DFT results

formula & symmetry & theory & formation energy [eV/atom] \\
\hline
Pd₂Pt₂Au₃ & C2/m & DFT-r2SCAN & -0.01 \\
Y12Co6Cu & Im-3 & DFT-r2SCAN & -0.04 \\
Ra₂PbCeO₆ & R-3 & DFT-r2SCAN & -2.65 \\
Pd₄AuGa & Cmmm & DFT-r2SCAN & -0.31 \\